Calculated properties

According to LAK on r2SCAN geometries, an O atom (bonded to 1 In and 2 Ga; 1.62 Å from the defect) at an O vacancy (charge +2; the missing O was bonded to 2 In and 1 Ga; nearest metals Ga at 1.9 Å, In at 2.4 Å, In at 2.6 Å, Ga at 3.5 Å and Ga at 3.5 Å) in amorphous InGaZnO4 (cooled at 270 K/ps) (remark: such values missed their lab check; a learned potential made the glass) has a ¹⁷O quadrupolar coupling constant C_Q of 3.91 MHz.